Computed values

HSE06 run on ordered Hf0.5Ti0.5RhSi in Pmn21 finished: volume = 15 Å³ per atom
B3LYP run on In7Te10 in R32, Pb_In center (site 1 of 3), site fraction 1/14 (remark: doubtful) finished: theoretical widest gap near the Fermi level = 0.702 eV
PET-OMAD-S (machine-learned potential) run on LaSnBi2 in P4/mmm, neutral He interstitial, 32-atom cell, from the pure elements finished: formation energy = 1.1 eV
r2SCAN+rVV10 run on monoclinic trilithium hexafluorovanadate finished: theoretical widest gap near the Fermi level = 1.086 eV, theoretical gap between filled and empty levels = 1.086 eV